detailed balance with unit sticking on rev-vdW-DF2 run on (CH3)3CNH2/Ni(111) adsorption system (remark: this method missed its lab check on binding energies) finished: log10 of the rate constant for desorption in s⁻¹ at 200 °C = 4.8, log10 of the rate constant for desorption in s⁻¹ at 300 °C = 7.0, log10 of the rate constant for desorption in s⁻¹ at 400 °C = 8.4
detailed balance with unit sticking on r²SCAN+rVV10//rev-vdW-DF2 run on SiCl3CH3/Mo(110) adsorption system (remark: the same calculation in rev-vdW-DF2 missed its lab check on binding energies) finished: log10 of the rate constant for desorption in s⁻¹ at 200 °C = 8.2, log10 of the rate constant for desorption in s⁻¹ at 300 °C = 9.5, log10 of the rate constant for desorption in s⁻¹ at 400 °C = 10.4
detailed balance with unit sticking on RPBE//rev-vdW-DF2 run on AlHBr2(ads) on Al3Ta(110) with Al termination (remark: the same calculation in rev-vdW-DF2 missed its lab check on binding energies) finished: log10 of the rate constant for desorption in s⁻¹ at 200 °C = 1.0, log10 of the rate constant for desorption in s⁻¹ at 300 °C = 3.8, log10 of the rate constant for desorption in s⁻¹ at 400 °C = 5.7
detailed balance with unit sticking on RPBE//rev-vdW-DF2 run on I2 adsorbed on Si-terminated CoSi2(111) (remark: the same calculation in rev-vdW-DF2 missed its lab check on binding energies; some starts fell apart, so it may be short-lived) finished: log10 of the rate constant for desorption in s⁻¹ at 200 °C = 10.2, log10 of the rate constant for desorption in s⁻¹ at 300 °C = 11.0, log10 of the rate constant for desorption in s⁻¹ at 400 °C = 11.6
detailed balance with unit sticking on optB88-vdW//rev-vdW-DF2 run on MoOCl4* on Si-terminated t-MoSi2(112) (remark: the same calculation in rev-vdW-DF2 missed its lab check on binding energies; the surface itself rearranges) finished: log10 of the rate constant for desorption in s⁻¹ at 200 °C = -13.7, log10 of the rate constant for desorption in s⁻¹ at 300 °C = -8.3, log10 of the rate constant for desorption in s⁻¹ at 400 °C = -4.6
detailed balance with unit sticking on r²SCAN+rVV10//rev-vdW-DF2 run on CH3F(ads) on PtSi(011) (b < a < c setting) with outermost Si layer (remark: the same calculation in rev-vdW-DF2 missed its lab check on binding energies) finished: log10 of the rate constant for desorption in s⁻¹ at 200 °C = 11.8, log10 of the rate constant for desorption in s⁻¹ at 300 °C = 12.1, log10 of the rate constant for desorption in s⁻¹ at 400 °C = 12.2
detailed balance with unit sticking on optB88-vdW//rev-vdW-DF2 run on SiCl2(CH3)2/Cu(111) adsorption system (remark: the same calculation in rev-vdW-DF2 missed its lab check on binding energies) finished: log10 of the rate constant for desorption in s⁻¹ at 200 °C = 10.8, log10 of the rate constant for desorption in s⁻¹ at 300 °C = 11.6, log10 of the rate constant for desorption in s⁻¹ at 400 °C = 12.2
detailed balance with unit sticking on optB88-vdW//rev-vdW-DF2 run on NHNH/Ru(0001) adsorption system (remark: the same calculation in rev-vdW-DF2 missed its lab check on binding energies) finished: log10 of the rate constant for desorption in s⁻¹ at 200 °C = -8.4, log10 of the rate constant for desorption in s⁻¹ at 300 °C = -4.0, log10 of the rate constant for desorption in s⁻¹ at 400 °C = -0.8